Computed values

compound, symmetry, method, result
monoclinic PbLaO2Cl, #11, DFT (r2SCAN), high-frequency dielectric constant 3.91; lowest optical phonon frequency ω_opt(Γ) 59 cm⁻¹; top of the phonon spectrum at Γ with the LO–TO correction applied 494 cm⁻¹; mean polar phonon frequency 134 cm⁻¹
monoclinic LaMg2I7, #12, r²SCAN+rVV10, average volume per atom 37 Å3/atom
orthorhombic RbNa2Nb3O9, #38, DFT (r2SCAN), r2SCAN-calculated ε_inf 4.82
monoclinic SrZnSi2O6, #15, DFT (r2SCAN), formation energy -2.9 eV/atom